DFT results

MnP-type iridium monosilicide (r2SCAN structure, axes b < a < c) was studied in LAK + Boltzmann transport with a constant mean free path (remark: the same calculation in r2SCAN missed its lab check; the lattice has imaginary phonons at 295 K in one or more functionals; so anisotropic that a polycrystal's value can lie far from the mean), where its single-band carrier concentration at 295 K from the absolute value of the mean R$_{H}$ equals 1.42 ×10²² cm⁻³ and its μ$_{H}$(295 K) per nm of mean free path equals 2.54 cm2/V·s.
alpha2-Au$_{3}$Zn (r2SCAN structure, axes c < b < a) was studied in r2SCAN + Boltzmann transport with a constant mean free path (remark: this method missed its lab check; the bands' parts of the mean Hall coefficient nearly cancel, so unequal scattering could change even its sign), where its single-band carrier concentration at 295 K from the absolute value of the mean R$_{H}$ equals 1.90 ×10²² cm⁻³ and its μ$_{H}$(295 K) per nm of mean free path equals 1.78 cm2/V·s.
Within LAK + Boltzmann transport with a constant mean free path, Cu$_{2}$SnTe$_{3}$ [#44] (r2SCAN structure, axes a < c < b) (remark: the same calculation in r2SCAN missed its lab check; without dispersion, so weakly bound layers or chains may lie too far apart; its Fermi surface is small, so slight doping could change this greatly; it has a gap, or nearly one, in some functional, so may be no metal; so anisotropic that a polycrystal's value can lie far from the mean) is found to have a single-band carrier concentration at 295 K from the absolute value of the mean R$_{H}$ of 0.0379 ×10²² cm⁻³ and a μ$_{H}$(295 K) per nm of mean free path of 3.66 cm2/V·s.
Within PBEsol + Boltzmann transport with a constant mean free path, Nb (niobium) (r2SCAN structure) (remark: the same calculation in r2SCAN missed its lab check) is found to have a single-band carrier concentration at 295 K from the absolute value of the mean R$_{H}$ of 6.54 ×10²² cm⁻³ and a μ$_{H}$(295 K) per nm of mean free path of 2.43 cm2/V·s.
Pd8In2Se [P4/mmm] (r2SCAN structure) was studied in PBEsol + Boltzmann transport with a constant mean free path (remark: the same calculation in r2SCAN missed its lab check), where its single-band carrier concentration at 295 K from the absolute value of the mean R$_{H}$ equals 0.935 ×10²² cm⁻³ and its μ$_{H}$(295 K) per nm of mean free path equals 2.14 cm2/V·s.
Within LAK + Boltzmann transport with a constant mean free path, Cu$_{4}$Lu$_{3}$Si$_{4}$ [#71] (r2SCAN structure, axes a < b < c) (remark: the same calculation in r2SCAN missed its lab check; so anisotropic that a polycrystal's value can lie far from the mean) is found to have a single-band carrier concentration at 295 K from the absolute value of the mean R$_{H}$ of 0.908 ×10²² cm⁻³ and a μ$_{H}$(295 K) per nm of mean free path of 2.44 cm2/V·s.
Within LAK + Boltzmann transport with a constant mean free path, WAs$_{2}$ (tungsten diarsenide) [#12] (r2SCAN structure, axes b < c < a) (remark: the same calculation in r2SCAN missed its lab check; so anisotropic that a polycrystal's value can lie far from the mean) is found to have a single-band carrier concentration at 295 K from the absolute value of the mean R$_{H}$ of 4.84 ×10²² cm⁻³ and a μ$_{H}$(295 K) per nm of mean free path of 0.513 cm2/V·s.
LiMgPdSn [#216] (r2SCAN structure) was studied in r2SCAN + Boltzmann transport with a constant mean free path (remark: this method missed its lab check), where its single-band carrier concentration at 295 K from the absolute value of the mean R$_{H}$ equals 2.46 ×10²² cm⁻³ and its μ$_{H}$(295 K) per nm of mean free path equals 2.11 cm2/V·s.
Within r2SCAN + Boltzmann transport with a constant mean free path, body-centered cubic barium (r2SCAN structure) (remark: this method missed its lab check; the structure isn't fully relaxed) is found to have a single-band carrier concentration at 295 K from the absolute value of the mean R$_{H}$ of 0.980 ×10²² cm⁻³ and a μ$_{H}$(295 K) per nm of mean free path of 2.50 cm2/V·s.
AlB2-type lutetium diboride [#191] (r2SCAN structure) was studied in r2SCAN + Boltzmann transport with a constant mean free path (remark: this method missed its lab check; the bands' parts of the mean Hall coefficient nearly cancel, so unequal scattering could change even its sign), where its single-band carrier concentration at 295 K from the absolute value of the mean R$_{H}$ equals 79.5 ×10²² cm⁻³ and its μ$_{H}$(295 K) per nm of mean free path equals 0.0719 cm2/V·s.
Ag$_{2}$Si$_{2}$Sr [#139] (r2SCAN structure) was studied in LAK + Boltzmann transport with a constant mean free path (remark: the same calculation in r2SCAN missed its lab check), where its single-band carrier concentration at 295 K from the absolute value of the mean R$_{H}$ equals 17.0 ×10²² cm⁻³ and its μ$_{H}$(295 K) per nm of mean free path equals 0.238 cm2/V·s.
full-Heusler LuNi$_{2}$Sn (r2SCAN structure) was studied in r2SCAN+SOC + Boltzmann transport with a constant mean free path (remark: the same calculation in r2SCAN missed its lab check), where its single-band carrier concentration at 295 K from the absolute value of the mean R$_{H}$ equals 3.64 ×10²² cm⁻³ and its μ$_{H}$(295 K) per nm of mean free path equals 1.31 cm2/V·s.
Ba3Ge2N2 [P21/m] (r2SCAN structure, axes b < a < c) was studied in LAK + Boltzmann transport with a constant mean free path (remark: the same calculation in r2SCAN missed its lab check; without dispersion, so weakly bound layers or chains may lie too far apart; so anisotropic that a polycrystal's value can lie far from the mean; numerically unsure, as it hardly conducts in one direction), where its single-band carrier concentration at 295 K from the absolute value of the mean R$_{H}$ equals 0.856 ×10²² cm⁻³.
Ga$_{2}$Hf [#141] (r2SCAN structure) was studied in LAK + Boltzmann transport with a constant mean free path (remark: the same calculation in r2SCAN missed its lab check), where its single-band carrier concentration at 295 K from the absolute value of the mean R$_{H}$ equals 20.3 ×10²² cm⁻³ and its μ$_{H}$(295 K) per nm of mean free path equals 0.164 cm2/V·s.
Within PBEsol + Boltzmann transport with a constant mean free path, Be$_{12}$Co [#139] (r2SCAN structure) (remark: the same calculation in r2SCAN missed its lab check) is found to have a single-band carrier concentration at 295 K from the absolute value of the mean R$_{H}$ of 3.52 ×10²² cm⁻³ and a μ$_{H}$(295 K) per nm of mean free path of 0.905 cm2/V·s.
Within PBEsol + Boltzmann transport with a constant mean free path, Y$_{3}$Zn$_{11}$ [#71] (r2SCAN structure, axes a < b < c) (remark: the same calculation in r2SCAN missed its lab check) is found to have a single-band carrier concentration at 295 K from the absolute value of the mean R$_{H}$ of 3.23 ×10²² cm⁻³ and a μ$_{H}$(295 K) per nm of mean free path of 1.23 cm2/V·s.